Computed values

With HSE, we obtain for a neutral Zn self-interstitial (Zn<sub>i</sub>) in Sr<sub>3</sub>Zn<sub>8</sub>Ga<sub>3</sub> [P-1] (28-atom supercell) a DOS within ~0.4 eV of E<sub>F</sub> of 0.327 states/eV per atom.
With GGA-PBEsol, we obtain for a neutral Sr vacancy (V<sub>Sr</sub>) (18-fold site) in Sr<sub>5</sub>Ga<sub>9</sub> [C2/m] (42-atom supercell) a DOS within ~0.4 eV of E<sub>F</sub> of 0.404 states/eV per atom.